DFT results

When a Ga atom (bonded to 4 O; 3.96 Å from the defect) at an O vacancy (charge +2; the missing O was bonded to 3 Ga; nearest metals Ga at 2.1 Å, Ga at 2.3 Å, Ga at 2.7 Å, Ga at 2.7 Å and Ga at 3.8 Å) in amorphous In-Ga mixed oxide with a molar In-to-Ga ratio of 1:5 is calculated with r2SCAN (remark: not checked against measurements; a learned potential made the glass; without the cell's charged background, about 0.2 eV higher per unit of positive charge; with the core hole its sign may differ), the initial-state gallium 1s core-electron binding energy minus its mean value in the film without defects is 0.47 eV and the initial-state Ga 1s core-level shift (CLS) from the same atom's binding energy in the pristine structure is 0.34 eV.